DFT results

Crystal	Space group	System	Functional	Remark	log10 of the vacancy-to-host-atom ratio at which half of the sulfur is trapped at 100 °C	log10 of the vacancy-to-host-atom ratio at which half of the sulfur is trapped at 400 °C	log10 of the vacancy-to-host-atom ratio at which half of the sulfur is trapped at 800 °C
NbAl₃	I4/mmm	S at a vacancy trap on the Nb sublattice	r2SCAN+rVV10 on rescaled r2SCAN geometries	not checked against measurements	-58.6	-32.8	-20.9
AuAl₂	Fm3̄m	S at a vacancy trap on the Au sublattice	r²SCAN	not checked against measurements; the lowest interstitial has a host atom off its site, which may take a high barrier to reach; in the undisturbed crystal it would dissolve less, bind to vacancies more strongly and perhaps move faster	-46.7	-26.2	-16.7
ZrSi₂	Cmcm	S at a vacancy trap on the Zr sublattice	RPBE on rescaled r2SCAN geometries	not checked against measurements	-31.0	-17.5	-11.1